DFT results

Compound, Symmetry, Functional, Result
MoFe14Al, Cmmm, r2SCAN, mean Bader charge (Mo) 0.15 e; mean Bader charge (Fe) -0.11 e; mean Bader charge (Al) 1.36 e
Ca2MnBr6, P-31m, r2SCAN+U+rVV10 shifted to the HSE06 gap, refractive index at 589 nm (across c) 1.87; refractive index at 589 nm (along c) 1.83